Calculated properties

LAK + Boltzmann transport gives Al-terminated θ-CuAl2(110) with 16.0 O atoms per nm², deposited at random and annealed (mean of 2 samples, cut with its top layer 1.35 Å above the next (Al) layer, termination variant 1, 163 Å² surface cell) (remark: the same calculation in r2SCAN missed its lab check on pure metals) a 1 - p (0 for a specular surface) of 0.713, a thickness-normalized surface resistivity contribution, Δρ·t per surface, thick film, current-direction average of 9.57 μΩ cm nm, a resistivity increase due to surface scattering times film thickness, per surface, for thick films carrying current along [001] of 9.38 μΩ cm nm and a resistivity increase due to surface scattering times film thickness, per surface, for thick films carrying current along [1-10] of 9.77 μΩ cm nm.
a collision-limit estimate on r2SCAN-D4//PBE0-D3(BJ) predicts that the gas-phase reaction [Zr(NH2)4]2 → 2 Zr(NH2)4 (remark: not checked against measurements) has a common logarithm of an upper bound on the high-pressure-limit rate constant in s⁻¹ at 200 °C of 4.6, a common logarithm of an upper bound on the high-pressure-limit rate constant in s⁻¹ at 300 °C of 7.4 and a common logarithm of an upper bound on the high-pressure-limit rate constant in s⁻¹ at 400 °C of 9.4.
DFT (r2SCAN) gives the complex formed by O-site F and O-site N in zinc oxide (in its lowest form at each charge) (remark: not checked against measurements) a relaxation volume at charge +1, Fermi level at the top of the valence band of 6.1 Å^3, a defect relaxation volume in charge state +1 at EF = E_CBM of 7.7 Å^3, a dΔE_f/dε for (001) in-plane biaxial strain (positive in tension), q = +1, εF = 0 at the VBM of -49 meV/%, a strain derivative of the defect formation energy for uniaxial stress along [100] (tensile strain positive), charge state +1, EF at the VBM, minimum over defect orientations of -26 meV/% and a formation energy change per unit tensile strain under [100] uniaxial stress, highest value over orientations, q = +1, EF at the valence band maximum of 14 meV/%.
B2GP-PLYP-D3(BJ)//ωB97X-D3(BJ) gives the vapor-phase elimination of atomic Cl from AlCl(NH2) to give Al(NH2) (remark: not checked against measurements) a bond cleavage energy at 0 K of 3.32 eV.
r2SCAN+rVV10 predicts that the etch step (*O)2(*SiCl)SiCl + HCl(g) → (*O)2SiCl2 + *SiHCl (HCl breaking the Si-Si dimer bond; O inserted in two of its back bonds) on Cl-terminated Si(100)-(2×1), one Cl per dimer atom (1.18 nm² cell) (remark: this method missed its lab check on barriers) has a forward activation barrier starting from the adsorbed reactant of 1.75 eV, a transition state energy with respect to the separated reactants of 1.61 eV, a reverse activation energy of 2.34 eV and an overall energy barrier (largest energy rise from any state to any later state) of 1.75 eV.
scalar-relativistic ωB97M-V gives an isolated pair of neutral S and K atoms (lowest electronic state found, head-on collision, by centre-of-mass energy) (remark: not checked against measurements) a closest-approach distance at 1 eV of 1.889 Å, a closest-approach distance at 3 eV of 1.768 Å, a closest-approach distance at 10 eV of 1.522 Å, a closest-approach distance at 30 eV of 1.235 Å, a closest-approach distance at 100 eV of 0.960 Å and a closest-approach distance at 300 eV of 0.695 Å.
DFT-PBEsol predicts that W migration by the vacancy mechanism in hcp Ru (space group P63/mmc) (path: the lowest for long-range travel, on Ru's site, paired with a vacancy of Ru) has a migration energy of 2.45 eV.
DFT (r2SCAN) predicts that C-site Ge in 4H-silicon carbide (space group #186) (on the 2b site with 4 Si neighbours at a mean 1.88 Å) (remark: this charge state isn't settled) has a Bader charge on Ge for defect charge state q = +2 of -1.50 e.
r2SCAN on PBEsol geometries predicts that chemical (antisite) disorder in niobium trialuminide (space group #139) (D022 structure, long-range order parameter 0.00, where 1 is ordered and 0 random) (remark: a cell changed shape, which a film might not allow) has an approximate Al share of the projected DOS at the Fermi level of 21 % and an approximate Nb share of the projected DOS at the Fermi level of 79 %.
a collision-limit estimate on ωB97M-V//PBE0-D3(BJ) predicts that the gas-phase reaction TeCl(OMe) → TeCl + OMe (remark: not checked against measurements; spin-orbit coupling is treated only roughly) has a common logarithm of an upper bound on the high-pressure-limit rate constant in s⁻¹ at 200 °C of -5.7, a common logarithm of an upper bound on the high-pressure-limit rate constant in s⁻¹ at 300 °C of -1.7 and a common logarithm of an upper bound on the high-pressure-limit rate constant in s⁻¹ at 400 °C of 1.1.
DFT (r2SCAN) predicts that an O atom (bonded to 2 Ga and 1 Zn; 3.94 Å from the defect) at an O vacancy (charge +2; the missing O was bonded to 1 In, 1 Ga and 2 Zn; nearest metals Zn at 2.1 Å, Zn at 2.2 Å, Ga at 2.2 Å, In at 2.3 Å and Ga at 2.9 Å) in melt-quenched amorphous InGaZnO4 (quench rate 3 K/ps) (remark: such values missed their lab check; a learned potential made the glass) has a ¹⁷O quadrupolar coupling constant C_Q of -4.53 MHz and a quadrupolar asymmetry parameter ηQ of 0.67.
r2SCAN + Landauer transport gives the fcc Cu(001) / Ni-terminated CsCl-type NiAl(001) junction (listed from the bottom up, matched at 5:4 surface cells, strained by up to 0.7%, each crystal's close-packed rows turned from the last one's by 27°) (remark: this method missed its lab check on sharp joins of pure metals; an idealized interface; it has moments that may be an artifact) a specific resistance of 0.694 fΩ m², a mean reflection coefficient for electrons arriving from the bottom Cu layer of 45.0 %, a mean electron reflection probability for incidence from the upper NiAl of 39.0 % and a Landauer conductance per unit area of 0.6052 ×10¹⁵ S/m².